## full-Heusler Co2MnSi
DFT-LDA results
magnetization M: 1.25 μB/atom
experimental value: saturation moment per atom = 1.24 μB (L2_1)

## C2 Pb1 Si1 (space group #160), neutral Li_i center, -1% biaxial strain in the (0001) plane of the ordered structure, 28-atom supercell, referenced to the pure elements
DFT (PBEsol) results
remark: doubtful: it includes the strain energy of another functional's geometry
defect formation enthalpy ΔH_f: 0.47 eV

## BiRuO3 (space group R3c)
DFT (PBEsol) results
formation enthalpy: -0.99 eV per atom

## Ag1 Ti3 (space group #194), (0001)-oriented surface, 4.8 Å thick film
DFT (PBEsol) results
electron work function: 4.28 eV

## graphite (C) (space group P63/mmc), neutral C vacancy (site 1 of 2), 48-atom cell
TPSS results
remark: doubtful: the moment doesn't fit the electron count, so bands are partly filled on this k-mesh
cell spin magnetic moment: 0.514 μB
max. atomic spin moment m_s: 0.091 μB

## Al9 Ta2 Ti1 (space group #12)
DFT (PBEsol) results
N(E) within ~0.4 eV of E_F: 0.267 states/eV per atom

## BiSc3Se2Te3S, sheet
PBE+SOC results
remark: doubtful
conduction band minimum below the vacuum level: 5.03 eV

## NbSi3C4 (space group P3m1), Ga substituting for Si (site 2 of 3), 1 in 12
r2SCAN meta-GGA results
substitution energy: 1.19 eV

## Ge3 Sn1 (space group #12), (001)-oriented surface, 14.3 Å film with H-terminated surfaces
DFT (PBEsol) results
film thickness t between the outermost non-hydrogen atom centers: 12.46 Å
closest contact distance among atoms other than hydrogen: 2.451 Å

## Ge3 Si1 (space group #186), (10-10)-oriented surface, 10.4 Å film with H-terminated surfaces
HSE06@PBE results
computed band gap E_g: 1.40 eV

## B8 Sc3 Y1 (space group #191)
r2SCAN meta-GGA results
mean atomic volume: 10.6 Å³/atom

## chalcopyrite CuAlS2, neutral Cu_Al center, 32 atoms/cell
PBEsol+D3(BJ)+U results
remark: doubtful: the moment doesn't fit the electron count, so bands are partly filled on this k-mesh
cell spin magnetic moment: 0.589 μB
max. atomic spin moment m_s: 0.056 μB